First-principles data

When Mg3ZnO4 in P-43m ((001) in-plane biaxial strain of -0.5%) is calculated with HSE06@PBE, the theoretical E_g (direct) is 4.316 eV.

We ran r2SCAN+rVV10 on Sc4InBAs6 in P3m1 (remark: doubtful: the gap is so narrow that the bands may be inverted) and found that its electron effective mass is 0.43 m_0.